Simulation summary

Compound	Space group	Functional	Remark	Result
Na$_{5}$HF$_{4}$	R$\bar{3}$m, no. 166	r²SCAN + SOC	-	valence spin splitting 0.00 meV; valence spin splitting coefficient α 0.00 eV Å; conduction spin splitting 0.00 meV; conduction spin splitting coefficient α 0.00 eV Å
ScRe2	P63/mmc	r2SCAN	-	mean Bader basin volume (Sc) 10.5 Å³; mean Bader basin volume (Re) 20.5 Å³
barium palladium arsenide BaPdAs	P2$_{1}$3, no. 198	r²SCAN+rVV10	-	volume 26 Å³ per atom
NaErSi$_{2}$O$_{6}$	C2/c, no. 15	HSE06	4f levels left out	computed least direct gap 6.79 eV
La3ScP5	P63/mcm	r2SCAN	-	unscreened plasma energy of free electrons 3.96 eV; least unscreened plasma energy over polarisations 2.47 eV; lowest plasmon 15.01 eV; sunlight absorbed by an opaque piece 56 %; daylight through a 10 nm film 34 %; width of hyperbolic range 0.30 eV
intermetallic CaIr$_{2}$Ga$_{9}$	P6/mmm, no. 191	r2SCAN	-	volume 18 Å³ per atom
TlCu2Se2	I4/mmm	r2SCAN	-	absorption of a small sphere in water (400 to 700 nm) 8.4 μm²/μm³; absorption of a small sphere in water (700 to 1350 nm) 13 μm²/μm³
silver titanium sulfide Ag$_{8}$TiS$_{6}$	Pna2$_{1}$, no. 33	r2SCAN	-	elastic constant (C11) 59.3 GPa; elastic constant (C12) 46.1 GPa; elastic constant (C13) 46.6 GPa; elastic constant (C22) 59.0 GPa; elastic constant (C23) 49.0 GPa; elastic constant (C33) 61.8 GPa
PtC$_{10}$N$_{2}$H$_{8}$Cl$_{2}$F$_{2}$	P$\bar{1}$, no. 2	r2SCAN	-	r2SCAN gap without the coupling 2.60 eV
CsScP$_{2}$Se$_{2}$S$_{5}$	C2, no. 5	r²SCAN+rVV10	-	volume 27 Å³ per atom
gold rhodium sulfide AuRhS$_{2}$	R$\bar{3}$m, no. 166	r2SCAN	-	nearest neighbours (Au–S) 2.30 Å; nearest neighbours (Rh–S) 2.37 Å
intermetallic Mn$_{2}$FeGa$_{3}$	Cmce, no. 64	r2SCAN	-	nearest neighbours (Fe–Ga) 2.64 Å; nearest neighbours (Mn–Ga) 2.65 Å